Calculated properties

Formula; Symmetry; Case; Method; Remark; Result
the aqueous cleavage of the Si-O bond of SiF3-OSiF3 (a cluster model of SiO2) by OH⁻; -; 3 further explicit waters, etchant at 1 mol/L, associative path; ωB97M-V/SMD//B3LYP-D4; this method missed its lab check; "ΔG‡ at 25 °C (maximum rise in G from the reactants or any prior minimum) 48.6 kJ/mol; log₁₀(k_TST/s⁻¹) per bond (25 °C, [etchant] = 1 M) 4.3"
cubic ruthenium aluminide; Pm-3m, No. 221; free-standing (110) slab, 1.05 nm thick,, slab of 5 atomic layers, ordered F adlayer (7.9 atoms/nm²) on the top surface; RPBE on rescaled r2SCAN geometries; this method missed its lab check on elements' work functions; (Φ_top + Φ_bottom)/2 4.82 eV
bare C54-TiSi2(001) versus amorphous SiO2 with 4.1 OH per nm²; -; "initial uptake of HfCl4 after the inhibitor trimethoxy(propyl)silane (100 Pa; a layer with a one-molecule gap in each cell wherever it stays), precursor at 10 Pa"; transition-state theory on optB88-vdW//r2SCAN+rVV10 (no better than guessing on published processes); "r2SCAN+rVV10 missed its lab check on sticking probabilities; first steps on ideal surfaces, not a film's selectivity; one patch of a glass that a learned potential made; the slab has a lower form; this approach missed its lab check on selectivity; uptake on TiSi2(001) is rough"; "log₁₀ of the uptake-rate ratio of TiSi2(001) to SiO2 at 150 °C 0.0; log₁₀ of the uptake-rate ratio of TiSi2(001) to SiO2 at 250 °C 0.0; log₁₀ of the uptake-rate ratio of TiSi2(001) to SiO2 at 350 °C 0.0"
InGaZnO4 in a low-density amorphous state at 4.75 g/cm³; -; "O atom (neighbours Ga at 1.85 Å (which has 4 O), Zn at 1.91 Å (3 O), Ga at 1.92 Å (3 O); 3.1 Å from the defect) at an O vacancy (charge +1; the missing O was bonded to 1 Ga and 2 Zn; nearest metals Ga at 1.8 Å, Zn at 2.6 Å, Zn at 2.8 Å, In at 3.0 Å and Ga at 3.7 Å)"; LAK on r2SCAN geometries; "a learned potential made the glass; this form is never the stable one in HSE06"; "s-orbital spin population in the atom's PAW sphere 0.011 electrons; α minus β p-electron population in the atom's PAW sphere 0.070 electrons"
polar dissociation of an isolated TaHCl molecule to TaH⁺ and Cl⁻ by electron impact; -; -; CCSD(T)//ωB97X-D3(BJ); "not checked against measurements; a ground state's spin is unsure"; 0 K thermochemical threshold energy 8.51 eV
GaN in the wurtzite structure; -; (0001) film, +1% biaxial strain, homogeneous polarization switching via the h-BN-like structure; GGA-PBEsol; -; half the switched polarization along c 129.9 μC cm⁻²
NO adlayer on the Cu(111) surface; -; 0.9 nm² surface supercell; optB88-vdW//rev-vdW-DF2; lies above a mixture of thinner and denser layers in rev-vdW-DF2; mean energy of adsorption per adsorbed species at 15.5 nm⁻² (more negative = stronger binding, zero = unbound) -0.92 eV
Ru(0001), with a quarter layer of O in hcp hollows (2×2); -; Cl atom (bonded to Mo, and to Ru of the surface) of intact adsorbed MoOCl4, coverage 0.99 per nm²; r2SCAN on r2SCAN+rVV10 geometries; at best metastable, as a reacted form is lower; "Bader charge on Cl in the ground state -0.53 e; Bader charge on core-ionised Cl, counting the hole's positive charge 0.00 e; adsorbate Bader electron gain in the core-hole state (overstates charge transfer) 0.63"